HSE06 predicts that MgSi₂O₅ (Pbcn) has a theoretical band gap of 6.40 eV.

HSE06 predicts that CdBeTe₂ (Pmc2₁) has a theoretical band gap of 2.31 eV.

HSE06 predicts that Na₃CuTa₃NbO₁₂ (R3) has a theoretical band gap of 2.39 eV.

HSE06 predicts that Rb₃Mg₃H₂Br₇ (Cmcm) has a theoretical band gap of 5.18 eV.